Simulation summary

HSE06 on r2SCAN geometries gives an In atom (neighbours O at 2.12, 2.12, 2.16, 2.16, 2.18 and 2.57 Å; nearest metal Ga at 2.86 Å; 4.51 Å from the defect) at an O vacancy (charge +1; the missing O was bonded to 1 In, 1 Ga and 2 Zn; nearest metals Ga at 1.9 Å, Zn at 2.0 Å, Zn at 2.3 Å, In at 2.5 Å and Zn at 3.0 Å) in amorphous phase of InGaZnO4 (3 K/ps quench) (remark: a learned potential made the glass; this form is never the stable one in HSE06) a net s spin on the atom (in its PAW sphere) of 0.003 electrons, a net p spin on the atom (in its PAW sphere) of 0.001 electrons and a net d spin on the atom (in its PAW sphere) of 0.000 electrons.